Simulation summary

## Sn3Si2 (Cm), -3% biaxial strain in the (001) plane, other dimensions held
PBEsol results
ΔE vs. the undeformed cell: 23.28 meV/atom
half-trace of the in-plane stress tensor (compression negative): -4.672 GPa

## Al4PAs3 (Amm2), -2.4% biaxial strain in the (001) plane
PBEsol results
ΔE vs. the undeformed cell: 9.494 meV/atom
half-trace of the in-plane stress tensor (compression negative): -2.899 GPa

## Au2PbS5Sn (P3m1)
rSCAN results
N(E) within ~0.2 eV of EF: 0.527 states/eV per atom

## FeNiPt (P3m1)
EAM (force field) results
bulk elastic modulus: 170 GPa

## BIn2Sb3 (I-4m2)
LDA results
formation energy from the elements: 0.28 eV atom⁻¹

## HfWAlC (P-6m2), at 8 GPa
PBEsol results
lattice parameter a: 3.065 Å
lattice parameter c: 13.65 Å
theoretical density: 12.00 g cm⁻³
⟨dNN⟩: 2.308 Å
distance from aluminum to the closest atom in its first coordination shell: 2.733 Å
longest center-to-vertex distance in the Al coordination polyhedron: 3.065 Å

## Bi2GaInO6 (P-6m2)
PBEsol results
theoretical density: 8.082 g cm⁻³
⟨dNN⟩: 2.092 Å
lattice parameter a: 3.675 Å
lattice parameter c: 12.27 Å
mean Bi-site bond distance (CN = 6): 2.381 Å

## BaO6PbSn2 (Amm2), ε_biax = -4.5% in the (100) plane
r2SCAN results
lattice parameter a: 8.487 Å
b-axis lattice constant: 5.552 Å
lattice parameter c: 5.581 Å
theoretical density: 8.562 g cm⁻³
⟨dNN⟩: 2.126 Å
lattice strain perpendicular to the (100) planes: 3.228 %

## isoferroplatinum (FePt3)
PBE results
remark: not the ground state
N(E) within ~0.2 eV of EF: 1.091 states/eV per atom
mean carrier speed at the Fermi energy: 3.248 10⁵ m/s
spin polarisation in the vicinity of the Fermi level: -35.14 %
max. atomic spin moment ms: 3.167 Bohr magnetons
observed: ordered moment = 3.3 μB (for Fe)

## BiRuO3 (R3m)
PBE results
N(E) within ~0.2 eV of EF: 0.503 states/eV per atom
max. atomic spin moment ms: 0.693 Bohr magnetons

## AgLa (Pm-3m)
r²SCAN+rVV10 results
N(E) within ~0.2 eV of EF: 0.843 states/eV per atom
mean carrier speed at the Fermi energy: 5.368 10⁵ m/s

## MnFeCo3Ni3 (R-3m), +0.75% biaxial strain in the (0001) plane
MEAM (force field) results
ΔE vs. the undeformed cell: 1.293 meV/atom
half-trace of the in-plane stress tensor (compression negative): 2.425 GPa

## MoB (I41/amd), -3.6% biaxial strain in the (110) plane, other dimensions held
LDA results
N(E) within ~0.2 eV of EF: 0.289 states/eV per atom
ΔE vs. the undeformed cell: 76.94 meV/atom
half-trace of the in-plane stress tensor (compression negative): -37.07 GPa

## KTl2FeF6 (Fm-3m)
r2SCAN results
max. atomic spin moment ms: 4.280 Bohr magnetons

## GeSi3 (Pmc2_1), +6.75% [001]/[100] shear strain
r2SCAN results
lowest ω_opt(Γ) (< 0 if imaginary): 82.02 1/cm

## B4Ga3InO12 (R32)
PBE results
theoretical density: 4.750 g cm⁻³
⟨dNN⟩: 1.516 Å
lattice parameter a: 9.521 Å
lattice parameter c: 7.470 Å
mean In-site bond distance (CN = 6): 2.305 Å